First-principles data

compound	space group	case	theory	remark	result
MgCdTe2	R3m, #160	valence-band holes	r2SCAN+SOC	-	Seebeck coefficient at 300 K (doping 1e+18 per cm³) 450 μV/K; Seebeck coefficient at 300 K (doping 1e+19 per cm³) 264 μV/K; Seebeck coefficient at 300 K (doping 1e+20 per cm³) 128 μV/K; Seebeck coefficient at 300 K (doping 1e+21 per cm³) 34 μV/K
Y2GeTe4	C2/m	-	r2SCAN+rVV10	-	mean phonon frequency (Y) 128 cm-1; mean phonon frequency (Ge) 87 cm-1; mean phonon frequency (Te) 95 cm-1
CuGePS	R3m	holes	r2SCAN+SOC	The undoped crystal's own electrons and holes change the coefficient by 10 μV/K or more up to 10¹⁹ per cm³ at 300 K, up to 10²⁰ at 600 K and up to 10²⁰ at 900 K, and the second set's often at heavier doping and lower temperature too. Those values, of which some even have their sign reversed, hang on the gap, and on giving electrons and holes the same relaxation time. r2SCAN usually makes a gap too narrow. HSE06 gives these bands a gap of 0.63 eV	Seebeck coefficient at 300 K (doping 1e+18 per cm³) -70 μV/K; Seebeck coefficient at 300 K (doping 1e+19 per cm³) 19 μV/K; Seebeck coefficient at 300 K (doping 1e+20 per cm³) 134 μV/K; Seebeck coefficient at 300 K (doping 1e+21 per cm³) 39 μV/K
GaGeSe	R-3m, #166	absolute temperature 600 K	r2SCAN+rVV10	-	frequency below which heat is carried in 100 nm grains (50%) 66 cm-1; frequency below which heat is carried in 100 nm grains (90%) 118 cm-1